| compound | case | functional | remark | result |
|---|---|---|---|---|
| intermediate in the gas-phase ligand-exchange reaction BBr3 + AlI3 → BBr2I + AlBrI2 | singlet, with both the reactant and the product bonds | PBE0-D3(BJ)//ωB97X-D3(BJ) | not checked against measurements | enthalpy at 298 K relative to the separated reactants -32.6 kJ/mol |
| originally bare monoclinic ZrO2(-111) on which O has been replaced by 2 F at 10.5 per nm² | recoil ejection of ZrF from the surface, one trajectory at a recoil energy of 19.78 eV, collective outward-normal kick to ZrF including bridging ligands, 3 Zr-O, 4 Zr-F and 1 F-Zr surface bonds, Zr 4.33 Å below the highest atom, 1.33 nm² cell, 0 K, departing species defined as the kicked atoms and any ligands hanging on them, excluding any that split off | r²SCAN molecular dynamics | may be off, as the trajectory didn't conserve energy well | greatest force pulling the departing fragment back 7.82 eV/Å; rise of the departing fragment at the greatest force 0.70 Å |